First-principles data

LuCuSb2 (P4/nmm, No. 129); DFT (PBEsol); volume per atom 21.1 Å³ per atom
C12H12Br2Cl2CuN2 (P-1, No. 2), +3% biaxial strain parallel to (001); r²SCAN+D3(BJ); net spin moment 0.03 μ_B/atom
HfTaW6S12Se4 (Imm2, No. 44), under 0.5 GPa pressure; GFN1-xTB (tight binding); electronic DOS in a window of about ±0.4 eV centered on the Fermi energy 0.272 states/eV per atom
RbZn4As3 (P4/mmm, No. 123), +0.5% biaxial strain parallel to (001); MACE-MPA-0 (machine-learned potential) (remark: without LO-TO splitting); maximum zone-center phonon frequency (no LO-TO splitting) 206 cm⁻¹
Nb3Ga4 (Immm, No. 71); DFT (r2SCAN) (remark: doubtful: it includes the strain energy of another functional's geometry); formation enthalpy -0.25 eV/atom
YLuCr2O8 (I-4m2), spins ferromagnetic; optB86b-vdW; net spin moment 0.17 μ_B/atom
Ta3In2S6 (R32, No. 155); DFT (r2SCAN) (remark: doubtful: this method may have relaxed the cell to another structure than the given one); formation enthalpy -1.09 eV/atom
C2H2Cl4 (P21/c, No. 14), under 1.5 GPa pressure; r²SCAN+D3(BJ); unit-cell edge length a 8.499 Å; lattice parameter b 10.13 Å; lattice constant c 11.89 Å; theoretical density 2.177 g cm⁻³; mean NN distance 1.429 Å; min. C–1NN distance 1.087 Å
C2H4N2O2 (P21/c, No. 14), under 1.5 GPa pressure; HSE06+D3; calculated band gap E_g 4.86 eV
Cs2NaAsF6 (Fm-3m, No. 225); hybrid DFT (HSE06); calculated minimum direct band gap 6.039 eV
super-tetragonal bismuth ferrite, uniaxially strained by +3% along [100], zero transverse strain; hybrid DFT (HSE06); calculated band gap E_g 2.84 eV
TiNb15 (Pm-3m); MS1; electronic DOS in a window of about ±0.4 eV centered on the Fermi energy 1.446 states/eV per atom
Fe2Si8As3P5 (P1), P1 order with 47% unlike pairs; HSEsol; calculated band gap E_g 1.74 eV
Ca3RhO6 (Fm-3m, No. 225); MACE-MPA-0 (machine-learned potential); lowest q = 0 optical phonon frequency ν_opt (minus sign if imaginary) -226.2 cm⁻¹
Pt2In (P63/mmc), +2% biaxial strain in the (0001) plane; MACE-MPA-0 (machine-learned potential); strain-induced change in total energy 14.16 meV/atom; mean in-plane stress (negative in compression) 6.276 GPa
TiNb2AlC2 (P63/mmc, No. 194); PET-OMAD-S (machine-learned potential); lowest q = 0 optical phonon frequency ν_opt (minus sign if imaginary) 68.23 cm⁻¹
Cu2InGaO4 (R-3m, No. 166); DFT (r2SCAN) (remark: doubtful); reciprocal of the direction-averaged inverse hole effective mass 3.024 m0
Sc2Cu2Al (P4/mbm, No. 127); PET-MAD-S 1.6 (machine-learned potential); Hill shear modulus 30.67 GPa; Young's modulus (Voigt–Reuss–Hill average) 81.50 GPa; second-order elastic constant C11 116.3 GPa; second-order elastic constant C12 58.28 GPa; second-order elastic constant C13 69.05 GPa; second-order elastic constant C33 91.04 GPa
C6H14S5 (C2, No. 5), under 3 GPa pressure; HLE16; CBM effective mass 1.50 m0
Hf3NbC2Si2 (P3m1, No. 156), +4.5% [1-100] uniaxial strain; DFT (r2SCAN); unit-cell edge length a 3.347 Å; lattice constant c 12.97 Å; theoretical density 9.636 g cm⁻³; mean NN distance 2.371 Å; min. Si–1NN distance 2.686 Å; d_max from Si to its first coordination shell 2.794 Å
BaLuP2O8 (P-3m1, No. 164); MACE-MPA-0 (machine-learned potential); formation enthalpy -2.91 eV/atom
In2Ge2O7 (Fd-3m), +1.5% biaxial strain in the (111) plane; DFT (r2SCAN); CBM effective mass 0.21 m0
NdIrSb (I41md, No. 109); PET-OMat-S (machine-learned potential); volume per atom 24.7 Å³ per atom
Sr2CoAl2O6 (C2/m, No. 12); PET-OMat-S (machine-learned potential); volume per atom 13.8 Å³ per atom